β-trisilicon tetranitride [P6<sub>3</sub>/m], silver interstitial, charge -2, spin 1/2, about Cs symmetry, nucleus: N with 3 Si at 1.73 to 1.77 Å, 3.38 Å from the atom with the most spin, mean of 2 alike by PBEsol on HSE06 geometries (remark: this charge is never the stable one) => ¹⁴N isotropic hyperfine coupling constant 6.65 MHz, dipolar hyperfine coupling T of ¹⁴N (A∥ = A<sub>iso</sub> + 2T) 1.06 MHz, C<sub>Q</sub>(¹⁴N) -2.13 MHz, Voronoi atomic spin population ρ 0.025 electrons
2H-tungsten(IV) selenide, substitutional nitrogen on the selenium site, 2H polytype, at the measured lattice, charge -1, C3v symmetry, local vibrational mode: the 3rd highest of 3, mostly of atoms other than the defect's N, in a phonon gap by HSE06 (remark: its lab check passed, but had no case like this) => ν<sub>harm</sub> 172 1/cm